When monoclinic Ba$_{3}$Pd$_{2}$Ge$_{4}$ in C2/m is calculated with r2SCAN, the mean Bader charge (Ba) is 1.28 e, the mean Bader charge (Pd) is -0.82 e and the mean Bader charge (Ge) is -0.55 e. When orthorhombic TaAg$_{2}$Au$_{8}$ in Immm is calculated with r2SCAN, the mean Bader charge (Ta) is 1.71 e, the mean Bader charge (Ag) is 0.25 e and the mean Bader charge (Au) is -0.28 e.